DFT results

At the HISS level, PtAgO2 (C2/m, No. 12) shows a theoretical band gap of 1.88 eV.
According to LMBJ, Zr substituting for In (site 2 of 2) in InTeH (P1) (1 in 8) has a net spin moment of the cell of 1 μB and a largest spin moment on one atom of 0.568 μB.